DFT results

At the r2SCAN meta-GGA level, triclinic Rb2AgPS4 (P-1) shows a net magnetization of 0.00 μB per atom. At the r2SCAN meta-GGA level, tetragonal MgCdZn2O4 (I-42m) shows a net magnetization of 0.00 μB per atom. According to r2SCAN+rVV10, triclinic In2Ga4O9 (P-1) has a net magnetization of 0.00 μB per atom. According to r2SCAN meta-GGA, tetragonal RbNi2S2 (I4/mmm) (remark: the magnetic order is undecided) has a net magnetization of 0.58 μB per atom. According to r2SCAN+rVV10, orthorhombic Ca6Tl5 (Immm) (remark: the magnetic order is undecided) has a net magnetization of 0.07 μB per atom. According to r2SCAN+U, olivine MnFeSiO4 has a net magnetization of 0.00 μB per atom. At the r2SCAN meta-GGA level, cubic Fe13Co3 (Pm-3m) shows a net magnetization of 2.47 μB per atom. At the HSE06 hybrid DFT level, tetragonal In2SbP (P-4m2) shows a net magnetization of 0.00 μB per atom.